DFT results

orthorhombic CaYFe2O6 (Pmn2_1, #31) by r2SCAN+U -> ratio of bulk to shear moduli (K/G) 2.01, longitudinal sound velocity vL 7.44 km s⁻¹, transverse wave speed cT 4.07 km s⁻¹, mean sound velocity vm 4.54 km s⁻¹, θ_Debye 606 K, minimum lattice thermal conductivity 1.7 W/(m K)
AuInAl (P4/nmm) by DFT-r2SCAN (remark: metallic, and in good metals electrons carry most of the heat) -> ratio of bulk to shear moduli (K/G) 2.77, longitudinal sound velocity vL 3.93 km s⁻¹, transverse wave speed cT 1.94 km s⁻¹, mean sound velocity vm 2.18 km s⁻¹, θ_Debye 236 K, minimum lattice thermal conductivity 0.58 W/(m K)
SrAs2P (C2/m) by DFT-r2SCAN -> ratio of bulk to shear moduli (K/G) 2.03, longitudinal sound velocity vL 4.07 km s⁻¹, transverse wave speed cT 2.22 km s⁻¹, mean sound velocity vm 2.47 km s⁻¹, θ_Debye 254 K, minimum lattice thermal conductivity 0.56 W/(m K)
monoclinic MnGaIrO6 (C2/c, #15) by r2SCAN+U -> ratio of bulk to shear moduli (K/G) 1.78, longitudinal sound velocity vL 5.97 km s⁻¹, transverse wave speed cT 3.38 km s⁻¹, mean sound velocity vm 3.76 km s⁻¹, θ_Debye 515 K, minimum lattice thermal conductivity 1.5 W/(m K)